Simulation summary

formula	system	functional	remark	single-layer 2D elastic constant C11 [N/m]	single-layer 2D elastic constant C12 [N/m]
an antiparallel bilayer of CdI2-type PbBr2 sliding from AbC AcB to AbC BaC stacking	sites lettered from the bottom, anions in capitals	LDA	not checked against measurements	15.6	4.2